DFT results

- m-hafnium(IV) oxide, interstitial titanium atom, charge +3, spin 1/2, about C1 symmetry, nucleus: Hf with 7 O at 1.99 to 2.34 Å and 1 Ti at 2.57 Å, 2.57 Å from the atom with the most spin: PBEsol on HSE06 geometries (remark: hardly checked against measurements for such a metal; the isotropic part lacks core polarization) isotropic ¹⁷⁷Hf hyperfine coupling a 3.96 MHz, axial ¹⁷⁷Hf hyperfine coupling b (A∥ = a + 2b) 5.73 MHz